First-principles data

* Ca₂Ni₃CuGe₄ (P4̄m2, No. 115): DFT (r2SCAN) mean atomic volume 16.4 Å³ per atom